Computed values

r2SCAN gives Ag1 Cl5 Na4 in R-3m, rhombohedral (remark: without LO-TO splitting) a top zone-centre optical mode of 253 cm-1. r2SCAN predicts that Au1 In1 Ni2 Sn2 in P-4m2, tetragonal has a formation energy from the elements of -0.13 eV per atom. MACE-MPA-0 (machine-learned potential) gives BaY2O4 (barium yttrium oxide) in Fd-3m, cubic a compression modulus of 101 GPa. PET-OMAD-S (machine-learned potential) predicts that Cd3Hg2Se2Te3 in R3m has a G_VRH of 13.49 GPa, an E_Hill of 36.68 GPa, an elastic stiffness constant C11 of 65.98 GPa, an elastic stiffness constant C12 of 33.78 GPa, an elastic stiffness constant C13 of 30.14 GPa and an elastic stiffness constant C33 of 70.29 GPa. WC predicts that Ga2AlN2As in P3m1 has a cell volume per atom of 14.6 A^3/atom. PBEsol predicts that Li2InAlSe3S in P1 (remark: doubtful) has a hole effective mass (harmonic mean over directions) of 0.604 mₑ. HSE12 predicts that Ta3 W2 Zr1 in P4/mmm, tetragonal has a compression modulus of 198 GPa. PBEsol predicts that Be1 Te4 Zn3 in P-4m2, tetragonal (+2.4% biaxial strain in the (100) plane) has a total energy per atom referenced to zero strain of 9.704 meV/atom and a direction-averaged in-plane stress σip (positive for tension) of 2.400 GPa. MACE-MPA-0 (machine-learned potential) gives Pt1 Rh1 Y1 in Imma, orthorhombic a compression modulus of 151 GPa. DD-r²SCANH+SOC predicts that CdSbO2F in P21/m has a theoretical direct gap Eg,dir of 4.200 eV. r2SCAN predicts that ordered In0.375Ga0.625P in R3m, rhombohedral has a lowest zone-centre optic mode frequency (negative when imaginary) of 34.43 cm-1, a κl,avg (300 K) of 34.70 W/(m·K), a lattice thermal conductivity perpendicular to the c axis at room temperature of 39.86 W/(m·K), a lattice thermal conductivity κL along c at room temperature of 24.36 W/(m·K) and a mean κ_lat of the monoisotopic crystal at room temperature of 35.84 W/(m·K). PET-MAD-S 1.6 (machine-learned potential) gives Ge2 Pb3 Si3 in Pmm2, orthorhombic a formation energy from the elements of 0.29 eV per atom. HSE06 predicts that Bi2 P1 Y3 in P-3m1, trigonal has an elastic stiffness constant C33 of 112.5 GPa, an elastic stiffness constant C44 of 55.82 GPa, a Poisson's ratio νH in the Hill approximation of 0.247, a polycrystalline longitudinal sound velocity of 4.170 km/s, a polycrystalline transverse sound velocity of 2.416 km/s and a Debye temperature from elastic constants of 262.6 K. PBEsol gives Pt3 Ru2 in R-3m, rhombohedral (+2.4% biaxial strain in the (0001) plane) a cell volume per atom of 14.8 A^3/atom. PET-OMat-S (machine-learned potential) predicts that Co1 Nb1 Si1 in F-43m, cubic (+4.5% uniaxial strain along [111]) has a κl,avg (300 K) of 24.62 W/(m·K), a lattice thermal conductivity perpendicular to the c axis at room temperature of 25.25 W/(m·K), a lattice thermal conductivity κL along c at room temperature of 23.36 W/(m·K) and a mean κ_lat of the monoisotopic crystal at room temperature of 24.73 W/(m·K). PBEsol gives TiAuZn2 in F-43m a lowest zone-centre optic mode frequency (negative when imaginary) of 120.5 cm-1, an electron-phonon interaction constant lambda of 0.497 and a conduction-electron mean free path at room temperature of 3.685 nm. r2SCAN predicts that RbNaAg2Se2Te4 in C2 has a density of 5.136 g/cm3, a ⟨dNN⟩ of 2.819 Å, a unit-cell edge length a of 6.890 Å, a length of lattice vector b of 10.78 Å, a length of lattice vector c of 8.838 Å and an angle between the a and c axes of the conventional cell of 102.0 degrees. PBEsol predicts that Ga1 H1 Rb1 in R-3m, rhombohedral (on the lattice of KGaH) has an electronic DOS in a window of about ±0.2 eV centered on the Fermi energy of 0.044 states/eV per atom. HSE06 gives Pt3 Ru1 in Cmmm, orthorhombic an electronic DOS in a window of about ±0.2 eV centered on the Fermi energy of 1.134 states/eV per atom and an average Fermi velocity of 3.833 10⁵ m/s. MACE-MPA-0 (machine-learned potential) predicts that scheelite-type sodium bismuth double tungstate in I-4, tetragonal has a cell volume per atom of 13.9 A^3/atom. HSE06 predicts that La2PtPdP2 in P-6m2 (-2% biaxial strain in the (0001) plane) has a theoretical VBM–CBM gap of 0.00 eV. TPSS predicts that Al2 As1 Ga3 N4 in R3m, rhombohedral (remark: doubtful) has an electronic DOS in a window of about ±0.2 eV centered on the Fermi energy of 0.134 states/eV per atom. PBEsol predicts that PdP2 (palladium diphosphide) in C2/c, monoclinic has a formation energy from the elements of -0.50 eV per atom. vdW-DF-cx predicts that H6 Ir1 La1 in R-3m, rhombohedral has a theoretical VBM–CBM gap of 2.44 eV.